* RhAl [Pm-3m], Au migration by the vacancy mechanism, on Al's site, paired with a vacancy of Al: DFT-r2SCAN Bader charge of Au in the lowest-energy configuration -0.56 e, μ(Au) in the lowest-energy state 0 μB, ground-state relaxation volume -0.3 Å^3, closest Au-Rh contact in the lowest-energy structure 2.67 angstrom, closest Au-Al contact in the lowest-energy structure 2.93 angstrom
* monoclinic ZrO2, Al-Y pair (AlZr–YZr), charge -1, spin 1/2, about C1 symmetry, nucleus: Al with 6 O at 1.86 to 2.12 Å, part of the defect, 1.89 Å from the atom with the most spin: r2SCAN on HSE06 geometries (remark: this charge is never the stable one) ²⁷Al C_Q -3.05 MHz, spin-up minus spin-down electron count in the atom's Voronoi cell -0.005 electrons
* aqueous cleavage of the Si-Sb bond of Si(OH)3-SbH2 (a cluster model of antimony-doped silicon) by F⁻, 3 extra explicit H2O, [etchant] = 1 M, associative pathway: PBE0-D3(BJ)/SMD//B3LYP-D4 (remark: this method missed its lab check) G(reactant complex) − G(separated reactants) at 25 °C 14.2 kJ/mol, Gibbs energy of activation Δ‡G for TS1 measured from the isolated reactants (formation of the Si-F bond, 25 °C) 44.5 kJ/mol, free-energy difference at 25 °C (first intermediate, an adduct, minus separated reactants) 19.2 kJ/mol, ΔG of the second intermediate vs. separated reactants (bond broken, new group bound to the center, 25 °C) -17.3 kJ/mol, Gibbs free energy of TS3 (H transfer) relative to the separated reactants at 25 °C 7.4 kJ/mol, ΔG(separated reactants → product complex) at 25 °C -48.5 kJ/mol
* LaCl3(10-10), ligand transfer Cl* + Hhfac → hfac* + HCl, which hands hfac to a top La atom (originally bonded to 8 Cl), lateral cell area of 1.96 nm²: r2SCAN+rVV10 Bader atomic charge of the reacting lanthanum atom in the transition-state structure 2.18 e, Bader atomic charge of the reacting chlorine atom in the transition-state structure -0.38 e, Bader atomic charge of the reacting hydrogen atom in the transition-state structure 0.36 e
* carbon-doped oxide (SiCOH) with one CH3 for every three Si (amorphous Si30C10O55H30 model), reaction Si-O + H2S → Si-SH + H-O of one molecule with one Si-O bond, for one 1.63 Å Si–O bond chosen for its low-energy transition state, attacked Si coordinated by 4 O, leaving O by 2 Si, Si–O–Si angle 126°: r2SCAN+rVV10 (remark: the glass is a bond-switching model) zero-point vibrational energy correction for the pre-reactive complex with respect to the separated molecule and glass 0.04 eV, zero-point energy (ZPE) contribution to the transition state energy, referenced to the isolated molecule and the empty glass -0.01 eV, reaction-energy zero-point correction ΔZPE (free gas and pristine glass as reference) 0.15 eV
* one Ne atom interacting with a free-standing 1H-MoSe2 monolayer containing one V_Se on its top face, at its minimum within the opening: r2SCAN+rVV10 (remark: new bonds form within the sheet) rim widening, average in-plane displacement of the nearest Mo atoms away from the permeant 0.20 angstrom, max. atomic displacement (sheet) 1.60 angstrom, total magnetic moment 0.00 μB
* amorphous oxide of In and Zn in the atomic ratio 2:1, O atom (bonded to 3 In and 1 Zn; 3.27 Å from the defect) at an O vacancy holding one H (charge -1; as H on metal; the missing O was bonded to 4 In; nearest metals In at 2.0 Å, In at 2.2 Å, In at 2.3 Å, In at 2.6 Å and Zn at 3.5 Å): DFT-r2SCAN (remark: not checked against measurements; a learned potential made the glass; it may ionize in a larger cell; metals trap two of the electrons, and in HSE06 such forms are almost never as stable as charge +1; without the cell's charged background, about 0.2 eV higher per unit of positive charge; with the core hole its sign may differ) O 1s binding energy shift in the initial-state approximation, relative to the O mean in the pristine film -0.43 eV, O 1s BE shift (initial state only, same atom, defective minus pristine) -0.05 eV
* a 2-atom Ag cluster on α-cristobalite SiO2(101) with 2.4 OSiMe3 and 2.4 OH per nm², unreacted with the surface: HSE06+D3(BJ)//r2SCAN+rVV10 (remark: the same calculation in r2SCAN+rVV10 missed its lab check; may include a change of the surface itself; an atom lies within the surface; the flat form isn't level) heaped or upright minus flat-lying energy difference -0.04 eV